Crystal, Symmetry, Functional, Remark, Result
VMo, #227, RPA@r2SCAN, -, formation energy from the elements -0.11 eV atom⁻¹
RbLiPtF6, #149, SevenNet-0 (machine-learned potential), without LO-TO splitting, highest phonon wavenumber at q = 0 (without LO–TO splitting) 562 cm⁻¹
TiAuGa, #216, PBEsol+SOC, -, mh* (harmonic average over directions) 0.979 m_e
Ga2AlB2N5, #8, hybrid DFT (HSE06), -, mean atomic volume 8.8 Å^3/atom
SnZrI6, #148, DFT (r2SCAN), -, formation energy from the elements -1.02 eV atom⁻¹
ordered Cs0.5Li0.5H2N, #6, DFT (r2SCAN), without LO-TO splitting, highest phonon wavenumber at q = 0 (without LO–TO splitting) 3509 cm⁻¹
Pd5SiP, #123, DFT (LDA), -, formation energy from the elements -0.53 eV atom⁻¹
W2Cr3Mo, Amm2, DFT (r2SCAN), -, min. optical phonon freq. at Γ (imag. as negative) 134.7 cm⁻¹